## BN [F-43m], O on N's site next to a vacancy of N, charge 0, atom: B with 2 N at 1.69 Å and 1 B at 1.71 Å, 2.4 Å from the defect
PBEsol ΔSCF on r²SCAN geometries results
remark: such values missed their lab check, which had only other elements
ΔBE(B 1s) vs. defect-free bulk: -1.82 eV

## Ru(0001) with a quarter monolayer of atomic oxygen adsorbed at hcp hollows in a (2×2) arrangement, B atom (in BH2; bonded to 2 H, and to O and 3 Ru of the surface) of reacted BH3 (split into BH2 (on O and Ru) and H (on Ru)), coverage 0.99 per nm²
PBEsol ΔSCF on r²SCAN+rVV10 geometries results
remark: not checked against measurements; other products may be lower
B 1s chemical shift from boron bonded to 3 H in the free BH3 molecule, vacuum-referenced by adding the adsorbate-free surface's work function: -3.03 eV

## bare Si(100) slab with p(2×2) dimer buckling, B atom (in C2H6B; bonded to 2 C, and to Si of the surface) of reacted BMe3 (split into C2H6B (on Si) and CH3 (on Si)), coverage 0.85 per nm²
r²SCAN ΔSCF on r²SCAN+rVV10 geometries results
remark: not checked against measurements; other products may be lower; less sure, as electrons probably drifted into a level that the hole pulls down
core-level B 1s binding-energy shift (relative to B bonded to 3 C in gaseous BMe3): -1.62 eV
final-state (screening) part of the B 1s shift (relative to B bonded to 3 C in gaseous BMe3): -3.00 eV

## 4H-silicon carbide, B–F defect pair (B_C–F_i), 4H polytype, charge 0, on the C site with 4 Si at 1.89 Å, atom: B with 1 F at 1.48 Å and 3 Si at 1.90 to 1.92 Å, part of the defect
HSE06 ΔSCF on r²SCAN geometries results
remark: such values missed their lab check, which had only other elements
B 1s BE shift referenced to the boron-on-silicon defect with charge -1: -1.74 eV

## Si2N2O [Cmc21], B on Si's site next to O on N's site, charge 0, atom: B with 1 O at 1.38 Å and 2 N at 1.47 to 1.50 Å, part of the defect
r²SCAN ΔSCF results
remark: such values missed their lab check, which had only other elements
B 1s BE shift referenced to the boron-on-silicon defect with charge -1: 1.16 eV
B 1s BE shift due to initial-state effects, relative to the B-on-Si defect at q = -1: 1.04 eV
final-state relaxation contribution to the B 1s BE shift (reference: B on the Si sublattice at charge -1): 0.12 eV

## beta-Si3N4 (0001) (clean surface), B atom (in BCl2; bonded to 2 Cl, and to N of the surface) of reacted BCl3 (split into BCl2 (on N and Si) and Cl (on Si)), coverage 0.67 per nm²
HSE06 ΔSCF on r²SCAN+rVV10 geometries results
remark: not checked against measurements; the surface is metastable, as it has a lower form; other products may be lower; less sure, as electrons probably drifted into a level that the hole pulls down
B 1s binding energy shift relative to B bonded to 3 Cl in gas-phase BCl3: -1.16 eV